First-principles data

Within PBEsol, a single Pb atom adsorbed on Rh(110) (remark: the same calculation in r2SCAN+rVV10 missed its lab check on metal adatoms) is found to have an adsorption energy relative to the free atom (negative = bound) of -5.267 eV.
Within r2SCAN+rVV10, a single Fe adatom on W(110) (remark: this method missed its lab check on metal adatoms) is found to have an adsorption energy relative to the free atom (negative = bound) of -4.561 eV.